PBEsol run on MnCu3Zn4 (P4/mmm, tetragonal) finished: DOS near EF (about ±0.2 eV) = 0.348 states/eV per atom, spin polarization near the Fermi level = -19.46 %, maximum local spin moment = 2.679 μ_B, magnetocrystalline anisotropy energy (positive for an easy axis) = 0.048 meV/atom, E_MCA/V (easy axis positive) = 0.625 MJ/m³, orbital magnetic moment μL of the most magnetic species = 0.013 μ_B
HSE06 run on AgGe2P3 (Cc, monoclinic) finished: computed Eg (direct) = 0.631 eV
EV93 run on Zr3NiO (Cmcm, orthorhombic), -0.5% [100] uniaxial strain finished: computed electronic band gap = 0.00 eV
SevenNet-l3i5 (machine-learned potential) run on HgZn4S2Se3 (R3m), -2.4% biaxial strain in the (10-10) plane, other dimensions held finished: energy relative to the unstrained structure = 12.19 meV/atom, mean in-plane stress σ∥ (positive = tensile) = -3.636 GPa
PBE+U run on Cs2CaMnF6 (P4/mmm) finished: maximum local spin moment = 4.670 μ_B
r2SCAN run on Fe14CoGa (Cmmm, orthorhombic) (remark: doubtful: it includes the strain energy of another functional's geometry) finished: formation energy per atom = -0.04 eV/atom
PET-MAD-S 1.6 (machine-learned potential) run on Sc6BC (P2/m, monoclinic) finished: average volume per atom = 20.5 Å^3/atom
AK13 run on Ti3Pt2NiSi3 (P3m1, trigonal), +2% [11-20] uniaxial strain finished: CBM effective mass = 0.57 mₑ
EAM (force field) run on ZrCoNi6 (P4/mmm, tetragonal) finished: lowest zone-center optical phonon frequency (negative if imaginary) = 108.8 cm⁻¹
PBEsol run on Y2Pd6In (P-3m1, trigonal) finished: lowest zone-center optical phonon frequency (negative if imaginary) = 75.39 cm⁻¹
HSE06 run on Cd3Zn5S4Se4 (P3m1), at 4 GPa finished: a-axis lattice constant = 3.954 Å, lattice parameter c = 26.29 Å, theoretical density = 5.171 g/cm³, nearest-neighbor distance averaged over all atoms = 2.400 Å, shortest center-to-vertex distance in the Zn coordination polyhedron = 2.299 Å, largest Zn–ligand distance in the first coordination shell = 2.424 Å
r2SCAN run on Ca2Fe2N3 (C2/m, monoclinic), -1.6% [010] uniaxial strain finished: largest N–ligand distance in the first coordination shell = 1.929 Å, average lateral strain = 0.463 %